Computed values

compound & space group & system & theory & remark & result \\
\hline
rocksalt SY & Fm-3m & (001) slab, 10.9 Å film & DFT-PBEsol & - & surface energy 0.75 J/m² \\
Cu3Ga2Sc & P63/mmc & (10-10) slab, 7.2 Å film & hybrid DFT (HSE06) & doubtful: it includes the strain energy of another functional's geometry & surface energy 1.47 J/m² \\
CuNb2Se6 & C2/m & sheet, 1 layer & r²SCAN+D3(BJ)-ATM & - & cleavage energy 0.32 J/m² \\
PdSe2Zr6 & P-62m & (10-10) slab, 19.3 Å film & DFT-PBEsol & - & surface energy 1.39 J/m² \\
La2Mg3Pd2 & C2/m & - & mBEEF & - & density of states within about 0.2 eV of the Fermi level 0.625 states/eV per atom \\
Ba2O6SrTa & P21/c & K_Sr, 1 in 4 & DFT-PBEsol & - & density of states within about 0.4 eV of the Fermi level 1.049 states/eV per atom \\
Au4GeSb3 & Pm-3m & neutral Sb-on-Ge antisite, 32-atom cell & DFT (r2SCAN) & - & density of states within about 0.4 eV of the Fermi level 0.439 states/eV per atom \\
Al2MoO6 & P42/mnm & (001) slab, 8.6 Å film & hybrid DFT (HSE06) & - & mean distance to the nearest neighbour 1.801 Å; distance between the film's outermost nuclei 7.096 Å; shortest distance between two atoms 1.733 Å \\